Simulation summary

amorphous Ga-Zn oxide (Ga:Zn = 1:1), O atom (neighbours Ga at 1.89 Å (which has 5 O), Ga at 1.97 Å (4 O), Zn at 2.05 Å (4 O), Zn at 2.11 Å (4 O)), defect-free, quenched sample 7, 1 eV broadening, energy scale calibrated to ZnO's measured peak / r²SCAN with a full core hole (remark: such values missed their lab check; a learned potential made the glass) / onset energy of the oxygen K-edge NEXAFS spectrum at the 0.25 Mb level: 532.68 eV / centroid energy of the O K-edge absorption spectrum between 528 and 548 eV: 538.67 eV / O K-edge XAS peak position (1st of 3 peaks): 534.9 eV / energy position of oxygen K-edge XANES peak 2 of 3: 536.4 eV / energy position of peak 3 of 3 in the O K-edge absorption spectrum: 538.9 eV
V_O with 2 N substituting for 2 adjacent O, near the amorphous SiO2/amorphous InGaZnO4 interface, depth in a-SiO2 = 1.6 Å, relative to interface 1 / TASK (remark: one site in one model; a metastable level in HSE06; includes a wider rearrangement of the stack; the same calculation in HSE06 missed its lab check) / +3/+2 trap level above the valence band edge of amorphous InGaZnO4: 1.29 eV / +2/+1 trap level above the valence band edge of amorphous InGaZnO4: 0.78 eV
bare Cu(111), C atom (bonded to H, O and 2 C; C-O 1.42 Å, C-C 1.52 Å) of intact adsorbed Ti(OiPr)4, coverage 0.67 per nm² / r²SCAN ΔSCF on r²SCAN+rVV10 geometries (remark: not checked against measurements) / initial-state part of the C 1s shift (relative to C bonded to H, O and 2 C in gaseous Ti(OiPr)4, after adding the adsorbate-free surface's work function): 2.26 eV
amorphous Ga2O3, Ga atom (bonded to 4 O; 3.87 Å from the defect) at an O vacancy holding one H (charge -1; as H on metal; the missing O was bonded to 3 Ga; nearest metals Ga at 1.7 Å, Ga at 1.7 Å, Ga at 2.0 Å, Ga at 3.3 Å and Ga at 3.3 Å) / LAK on r²SCAN geometries (remark: such values missed their lab check; a learned potential made the glass; metals trap two of the electrons; the sign means little, as η is near 1) / ⁷¹Ga quadrupole coupling constant (C_Q): -21.0 MHz
otherwise H-terminated Si(110), band of the bend of SiH bonded to Ge and two Si (2 modes per cell) at the reacting site after the step SiH3CH3(g) → SiH2CH3* + H* (at two bonded surface atoms (bare Ge and bare Ge)), cell area 1.3 nm² / rev-vdW-DF2 (remark: not checked against measurements; the product may have lower forms) / infrared intensity I⊥ (per cell, field perpendicular to the surface plane): 1.5 km/mol
monoclinic HfO2(-111) hydroxylated to 2.3 bridged and 2.3 terminal OH groups/nm², surface O atom (bonded to 3 Hf, and to Ge of the adsorbate; 1.3 Å below the adsorbate-free surface's top heavy atom) beside reacted GeCl4 (split into Cl3Ge (on Hf and O) and Cl (on Hf)), areal coverage of 0.76 per square nanometer / r²SCAN+rVV10 (remark: other products may be lower) / smallest bond length d(O–Hf): 2.14 Å / longest O-Hf bond distance: 2.48 Å / surface–adsorbate O–Ge bond length: 2.03 Å
hydroxylated wurtzite ZnO(0001), with 5.6 bridging OH per nm², O atom (in C10H14InO4; bonded to C and In; one of 4 alike) of the adsorbed product of the step O-H* + In(acac)3 → O-In(acac)2* + Hacac, coverage 0.92 per nm² / HSE06 ΔSCF on r²SCAN+rVV10 geometries (remark: not checked against measurements; the slab has an unscreened polarization field; the product may have lower forms) / core-level O 1s binding-energy shift (relative to O bonded to C and In in gaseous In(acac)3): -1.49 eV
amorphous indium gallium zinc oxide with an atomic ratio of In:Ga:Zn = 3:1:1, In atom (bonded to 5 O at 2.09 to 2.23 Å), non-defective cell, melt-quench realization 5 / r²SCAN with semicore states (remark: such values missed their lab check, which had only other elements; a learned potential made the glass) / C_Q(¹¹⁵In): -228 MHz